| Crystal | Symmetry | System | Functional | Remark | Result |
|---|---|---|---|---|---|
| Li3PSe4 | I-42m | - | PET-OMAD-S (machine-learned potential) | - | volume 22.4 Å3/atom |
| CuZn3InS5 | P1 | Ag substituting for Zn (site 6 of 6), 1 in 12 | r2SCAN | - | unit-cell edge length a 6.343 angstrom; b 6.684 angstrom; unit cell dimension c 10.19 angstrom; avg. dopant–NN distance (4 neighbors) 2.503 angstrom; relative change in mean atomic volume 0.948 % |
| Zr3Ir4 | #148 | Pt_Ir (14-fold site), substituted fraction x = 1/16 | r2SCAN+rVV10 | doubtful: it includes the strain energy of another functional's geometry | substitutional energy -0.63 eV |
| K2ZnTe2 | #15 | Vac_Te (q = 0), pure-element reservoirs, 30-atom supercell | r2SCAN | - | ΔE_f 3.04 eV |
| (100) Hf4TiC5 surface | #87 | 14.4 Å thin film | SG4 | - | WF 3.57 eV |
| (100) Y2Sc2AlN5 surface | #12 | 14.1 Å thin film | HSE12s | - | computed minimum vertical band gap 0.429 eV |
| silver tantalate | #167 | - | LDA | - | computed largest spacing between adjacent energy levels near the Fermi level 1.810 eV; computed gap between the highest occupied and lowest unoccupied levels 1.810 eV |
| BaZrSiO5 | #15 | Lu_Ba, substituted fraction x = 1/4 | optB86b-vdW | - | computed largest spacing between adjacent energy levels near the Fermi level 3.920 eV; computed gap between the highest occupied and lowest unoccupied levels 0.000 eV |